Simulation summary

alpha-GaN, Ga_N defect, charge +2, spin 1, about C3v symmetry, nucleus: N with 4 Ga at 1.92 to 1.95 Å, 6.41 Å from the atom with the most spin, mean of 6 alike | HSE06 | nitrogen-14 hyperfine interaction tensor eigenvalue closest to zero 0.61 MHz | ¹⁴N HFC principal value Aii (second largest in magnitude) 0.61 MHz | principal ¹⁴N hyperfine coupling constant of largest magnitude 1.30 MHz | part of the ¹⁴N hyperfine constant a_iso due to core-electron spin polarization -0.21 MHz
hexagonal La2O3, N_O defect, charge 0, spin 1/2, on the O site with 6 La at a mean 2.73 Å, about D3d symmetry, nucleus: N with 6 La at 2.76 to 2.77 Å and 6 O at 3.14 to 3.15 Å, part of the defect and with the most spin | HSE06 | nitrogen-14 hyperfine interaction tensor eigenvalue closest to zero -23.2 MHz | ¹⁴N HFC principal value Aii (second largest in magnitude) -23.2 MHz | principal ¹⁴N hyperfine coupling constant of largest magnitude 83.5 MHz | part of the ¹⁴N hyperfine constant a_iso due to core-electron spin polarization -37.7 MHz
beta-Si3N4 in P63/m, interstitial Pt, charge -1, spin 1/2, about C3h symmetry, nucleus: N with 3 Si at 1.74 to 1.77 Å, 2.55 Å from the atom with the most spin, mean of 3 alike | HSE06 (remark: this charge is never the stable one) | nitrogen-14 hyperfine interaction tensor eigenvalue closest to zero 9.02 MHz | ¹⁴N HFC principal value Aii (second largest in magnitude) 9.16 MHz | principal ¹⁴N hyperfine coupling constant of largest magnitude 21.9 MHz | part of the ¹⁴N hyperfine constant a_iso due to core-electron spin polarization -4.17 MHz
sinoite (Si2N2O), F_O-H_i, charge -1, spin 1/2, about Cs symmetry, nucleus: N with 3 Si at 1.71 to 1.81 Å, 1.81 Å from the atom with the most spin, mean of 2 alike | HSE06 (remark: this charge is never the stable one) | nitrogen-14 hyperfine interaction tensor eigenvalue closest to zero 4.06 MHz | ¹⁴N HFC principal value Aii (second largest in magnitude) 4.20 MHz | principal ¹⁴N hyperfine coupling constant of largest magnitude 7.46 MHz | part of the ¹⁴N hyperfine constant a_iso due to core-electron spin polarization -0.80 MHz